G₀W₀@r²SCAN run on K2Ti4O9 in C2/m finished: computed least direct gap by G0W0 with spin-orbit coupling = 5.38 eV, computed excess of the least direct gap over the band gap by G0W0 with spin-orbit coupling = 0.05 eV
G₀W₀@r²SCAN (with r²SCAN's spin-orbit coupling added) run on CaSrSi in Pnma finished: computed least direct gap by G0W0 with spin-orbit coupling = 1.02 eV, computed excess of the least direct gap over the band gap by G0W0 with spin-orbit coupling = 0.02 eV
G₀W₀@r²SCAN (with r²SCAN's spin-orbit coupling added) run on cubic Rb2GeF6 in Fm-3m finished: computed least direct gap by G0W0 with spin-orbit coupling = 11.48 eV, computed excess of the least direct gap over the band gap by G0W0 with spin-orbit coupling = 0.00 eV
G₀W₀@r²SCAN (with r²SCAN's spin-orbit coupling added) run on Ga2InN3 in Cmc21 finished: computed least direct gap by G0W0 with spin-orbit coupling = 2.28 eV, computed excess of the least direct gap over the band gap by G0W0 with spin-orbit coupling = 0.00 eV